Task: estimate the ωB97X-D3(BJ) result for the pre-reaction complex of the gas-phase protolysis HfI₄ + CH₃CH(CH₃)OH → Hf(CH₃CH(CH₃)O)I3 + HI (singlet).
Answer: Hf–I distance (bond broken in the reaction) 2.72 Å, Mayer bond order (MBO) of the Hf–I bond cleaved during the reaction 1.01, H–O distance (bond broken in the reaction) 0.97 Å, Mayer bond order (MBO) of the H–O bond cleaved during the reaction 0.92, Hf–O separation for the bond created by the reaction 2.26 Å and Mayer bond order for the hafnium–oxygen bond established in the course of the reaction 0.37